First-principles data

B2GP-PLYP-D3(BJ)//ωB97X-D3(BJ) run on gas-phase dissociative electron attachment e⁻ + CoH(chd) → Co(chd)⁻ + H, chd: 1,3-cyclohexadiene (remark: not checked against measurements; spin-contaminated; a ground state's spin is unsure) finished: E_th (thermochemical, 0 K) = 2.44 eV
CCSD(T)//ωB97X-D3(BJ) run on process ReH(g) + e⁻ → Re(g) + H⁺(g) + 2e⁻ (remark: not checked against measurements) finished: E_th (thermochemical, 0 K) = 15.62 eV
ωB97M-V//ωB97X-D3(BJ) run on the gas-phase dissociative electron attachment e⁻ + ZnMe(OCH2CF3) → ZnMe⁻ + OCH2CF3 (remark: not checked against measurements) finished: E_th (thermochemical, 0 K) = 3.18 eV
ωB97M-V//ωB97X-D3(BJ) run on the gas-phase dissociative electron attachment e⁻ + RhOI2 → RhI2 + O⁻ (remark: not checked against measurements; unsure, as CCSD(T) disagrees; a ground state's spin is unsure) finished: E_th (thermochemical, 0 K) = 1.84 eV
CCSD(T)//ωB97X-D3(BJ) run on process WH3(g) + e⁻ → WH2⁺(g, rearranged) + H(g) + 2e⁻ (remark: not checked against measurements) finished: E_th (thermochemical, 0 K) = 11.06 eV
ωB97M-V//ωB97X-D3(BJ) run on gas-phase electron–CH2Cl collision process yielding the CH2⁺ fragment ion, a neutral Cl atom and 2 free electrons (remark: not checked against measurements) finished: E_th (thermochemical, 0 K) = 14.38 eV
B2GP-PLYP-D3(BJ)//ωB97X-D3(BJ) run on gas-phase dissociative electron attachment e⁻ + SnMe3Br → SnMe3⁻ + Br (remark: not checked against measurements) finished: E_th (thermochemical, 0 K) = 2.15 eV
CCSD(T)//ωB97X-D3(BJ) run on gas-phase dissociative electron attachment e⁻ + SiH3(CH2Ph) → SiH2(CH2Ph)⁻ + H (remark: not checked against measurements) finished: E_th (thermochemical, 0 K) = 2.42 eV
ωB97M-V//ωB97X-D3(BJ) run on the gas-phase dissociative electron attachment e⁻ + ZrCl4(NH3) → ZrCl3(NH3)⁻ + Cl (remark: not checked against measurements) finished: E_th (thermochemical, 0 K) = 3.80 eV
PBE0-D3(BJ)//ωB97X-D3(BJ) run on gas-phase dissociative electron attachment e⁻ + GeMe3(tBu) → GeMe3⁻ + tBu (remark: not checked against measurements) finished: E_th (thermochemical, 0 K) = 1.79 eV
ωB97M-V//ωB97X-D3(BJ) run on gas-phase dissociative electron attachment e⁻ + SnMe(CF3) → SnMe⁻ + CF3 (remark: not checked against measurements) finished: E_th (thermochemical, 0 K) = 1.71 eV
B2GP-PLYP-D3(BJ)//ωB97X-D3(BJ) run on gas-phase dissociative ionization e⁻ + Pt(CO)2(NCMe) → Pt(CO)2⁺ + MeCN + 2 e⁻, NCMe: acetonitrile (remark: not checked against measurements) finished: E_th (thermochemical, 0 K) = 9.63 eV